Simulation summary

amorphous SiBCN network in which 8% of the atoms are hydrogen (simulation cell Si28B24N54C8H10), reaction B-C + H2O → B-OH + H-C of one molecule with one B-C bond, at one 1.6 Å bond picked as typical, with the attacked B bonded to 2 N and 1 C, and the leaving C to 4 B at angles of 108°, 118° and 119° to the bond, with the molecule beside it, before it reacts by r²SCAN+rVV10 (remark: the glass is a bond-switching model) -> partial charge of the attacked boron from Bader analysis 2.16 e, Bader charge of the leaving carbon -2.46 e, net atomic charge of the molecule's O from Bader analysis -1.25 e, Bader charge of the transferred hydrogen 0.60 e